First-principles data

AlGa3NAs3 in No. 8 / DFT-r2SCAN (remark: without LO-TO splitting) / top zone-centre optical mode 616 cm⁻¹
In2Ba3O5Se in No. 123 / DFT-HSE06 / calculated minimum vertical band gap 1.442 eV
LiNbO3-type TiZnO3 in No. 161 / DFT-PBEsol / static ε_r 37.3 [expt.: TiZnO3 (R-3): static permittivity 21 (ceramic, microwave frequency)]
AlInPAs in No. 160, at 2 GPa / DFT-PBEsol / calculated band-gap energy 1.30 eV
Al5Pd in No. 140 / DFT-PBEsol / lowest optical phonon frequency at Γ (imaginary shown as negative) 116.3 cm⁻¹ / phonon-limited basal-plane resistivity at 300 K 20.30 micro-ohm cm / phonon-limited electrical resistivity ρ_c at 300 K 8.202 micro-ohm cm / electron-phonon coupling constant λ 0.265 / electronic mean free path at T = 300 K 14.41 nm
AlGa3PSb3 in No. 8, -2% biaxial strain in the (010) plane / DFT-r2SCAN (remark: without LO-TO splitting) / top zone-centre optical mode 412 cm⁻¹
BaAu2InS4 in I222 / mBEEF (remark: doubtful: it includes the strain energy of another functional's geometry) / E_form -0.84 eV/atom
TiS2 in No. 61 / GFN1-xTB (tight binding) (remark: without LO-TO splitting) / top zone-centre optical mode 365 cm⁻¹